With rev-vdW-DF2, we obtain for atomic I adsorbed on Al-terminated θ-CuAl2(001) precovered with 13.7 O per nm² (in-plane cell area 1.46 nm²) (remark: the surface itself rearranges; the layer rearranges into a lower form than its reference; the layer has a lower arrangement that the search missed; may include a further rebuilding of the surface) a minimum adsorbate–surface I–Al distance of 2.73 Å.